DFT results

With HSE06 with r2SCAN's spin-orbit shift, we obtain for 1L-MoxW1−xS2 (x = 0.25)/1L-MoSeS a theoretical band gap of MoSeS of 1.938 eV and a theoretical band gap of Mo0.25W0.75S2 of 2.048 eV. With HSE06 with r2SCAN's spin-orbit shift, we obtain for MoSTe on MoS2 a theoretical band gap of MoS2 of 2.074 eV and a theoretical band gap of MoSTe of 1.490 eV.